Calculations on the gas-phase dissociation CoH(iPr-amd) → Co(iPr-amd) + H (iPr-amd: N,N'-diisopropylacetamidinato) with ωB97M-V//ωB97X-D3(BJ) (remark: not checked against measurements) yield a bond dissociation energy (BDE) at 0 K of 3.10 eV.

With B2GP-PLYP-D3(BJ)//ωB97X-D3(BJ), we obtain for the gas-phase dissociation Hf(NMe2)3(NSi2H6) → Hf(NMe2)3 + NSi2H6 (remark: not checked against measurements) a bond dissociation energy (BDE) at 0 K of 5.35 eV.

Calculations on the gas-phase dissociation Sc(OH)(OiPr)2 → Sc(OiPr)2 + OH with ωB97M-V//ωB97X-D3(BJ) (remark: not checked against measurements) yield a bond dissociation energy (BDE) at 0 K of 5.40 eV.

With PBE0-D3(BJ)//ωB97X-D3(BJ), we obtain for the gas-phase dissociation Ti(NMe2)3(SMe) → Ti(NMe2)3 + SMe (remark: not checked against measurements) a bond dissociation energy (BDE) at 0 K of 3.32 eV.

Calculations on the gas-phase dissociation Co(CO)(NO)(thf) → Co(NO)(thf) + CO (thf: tetrahydrofuran) with ωB97M-V//ωB97X-D3(BJ) (remark: not checked against measurements; spin-contaminated) yield a bond dissociation energy (BDE) at 0 K of 1.23 eV.

With r2SCAN-D4//ωB97X-D3(BJ), we obtain for the gas-phase dissociation YH(NMe2)2 → Y(NMe2)2 + H (remark: not checked against measurements) a bond dissociation energy (BDE) at 0 K of 2.95 eV.

With PBE0-D3(BJ)//ωB97X-D3(BJ), we obtain for the gas-phase dissociation NbCl4(NHtBu) → NbCl3(NHtBu) + Cl (remark: not checked against measurements) a bond dissociation energy (BDE) at 0 K of 2.94 eV.

Calculations on the gas-phase dissociation NbCl₅(py) → NbCl₅ + pyridine (py: pyridine) with r2SCAN-D4//ωB97X-D3(BJ) (remark: not checked against measurements) yield a bond dissociation energy (BDE) at 0 K of 1.10 eV.

Calculations on the gas-phase dissociation Pt(CO)2(thf) → Pt(CO)(thf) + CO (thf: tetrahydrofuran) with r2SCAN-D4//ωB97X-D3(BJ) (remark: not checked against measurements) yield a bond dissociation energy (BDE) at 0 K of 1.10 eV.

Calculations on the gas-phase dissociation NbPhCl4 → NbCl4 + Ph with PBE0-D3(BJ)//ωB97X-D3(BJ) (remark: not checked against measurements) yield a bond dissociation energy (BDE) at 0 K of 2.07 eV.

Calculations on the gas-phase dissociation MnCp(C2Me2)(CO) → MnCp(C2Me2) + CO (C2Me2: 2-butyne) with B2GP-PLYP-D3(BJ)//ωB97X-D3(BJ) (remark: not checked against measurements; a ground state's spin is unsure; spin-contaminated) yield a bond dissociation energy (BDE) at 0 K of 0.57 eV.

With PBE0-D3(BJ)//ωB97X-D3(BJ), we obtain for the gas-phase dissociation P(NHMe)3 → P(NHMe)2 + NHMe (remark: not checked against measurements) a bond dissociation energy (BDE) at 0 K of 3.12 eV.

With CCSD(T)//ωB97X-D3(BJ), we obtain for the gas-phase dissociation Ge(OH)(OtBu) → Ge(OH) + OtBu (remark: not checked against measurements) a bond dissociation energy (BDE) at 0 K of 4.15 eV.

Calculations on the gas-phase dissociation Cr(CO)4(CNMe) → Cr(CO)4 + CNMe (CNMe: methyl isocyanide) with PBE0-D3(BJ)//ωB97X-D3(BJ) (remark: not checked against measurements) yield a bond dissociation energy (BDE) at 0 K of 1.96 eV.

Calculations on the gas-phase dissociation InCl2(iPr-amd) → InCl(iPr-amd) + Cl (iPr-amd: N,N'-diisopropylacetamidinato) with ωB97M-V//ωB97X-D3(BJ) (remark: not checked against measurements) yield a bond dissociation energy (BDE) at 0 K of 4.11 eV.

Calculations on the gas-phase dissociation CoCp(vtms) → Co(vtms) + Cp (vtms: vinyltrimethylsilane) with B2GP-PLYP-D3(BJ)//ωB97X-D3(BJ) (remark: not checked against measurements; spin-contaminated; a ground state's spin is unsure) yield a bond dissociation energy (BDE) at 0 K of 4.28 eV.

Calculations on the gas-phase dissociation Zr(NCO)(NMe2)3 → Zr(NCO)(NMe2)2 + NMe2 with B2GP-PLYP-D3(BJ)//ωB97X-D3(BJ) (remark: not checked against measurements) yield a bond dissociation energy (BDE) at 0 K of 3.97 eV.

Calculations on the gas-phase dissociation CrO2(NEtMe)2 → CrO2(NEtMe) + NEtMe with r2SCAN-D4//ωB97X-D3(BJ) (remark: not checked against measurements; the double hybrid and the other functionals disagree) yield a bond dissociation energy (BDE) at 0 K of 2.54 eV.

Calculations on the gas-phase dissociation GaCl3(OMe2) → GaCl2(OMe2) + Cl with CCSD(T)//ωB97X-D3(BJ) (remark: not checked against measurements) yield a bond dissociation energy (BDE) at 0 K of 4.49 eV.

With CCSD(T)//ωB97X-D3(BJ), we obtain for the gas-phase dissociation BMe2(dmp) → BMe2 + dmp (dmp: 3-dimethylaminopropyl) (remark: not checked against measurements) a bond dissociation energy (BDE) at 0 K of 5.02 eV.

Calculations on the gas-phase dissociation VH(vinyl)3 → V(vinyl)3 + H with PBE0-D3(BJ)//ωB97X-D3(BJ) (remark: not checked against measurements) yield a bond dissociation energy (BDE) at 0 K of 1.85 eV.

With PBE0-D3(BJ)//ωB97X-D3(BJ), we obtain for the gas-phase dissociation Co(vtms)(CO)(NO) → Co(vtms)(NO) + CO (vtms: vinyltrimethylsilane) (remark: not checked against measurements) a bond dissociation energy (BDE) at 0 K of 1.42 eV.

Calculations on the gas-phase fragmentation Sb(t-C4H9)Cl₂ → SbCl₂ + t-C4H9 with ωB97M-V//ωB97X-D3(BJ) (remark: not checked against measurements) yield a bond dissociation energy (BDE) at 0 K of 2.24 eV.

Calculations on the gas-phase dissociation ScEt3 → ScEt2 + C2H5 with ωB97M-V//ωB97X-D3(BJ) (remark: not checked against measurements) yield a bond dissociation energy (BDE) at 0 K of 2.92 eV.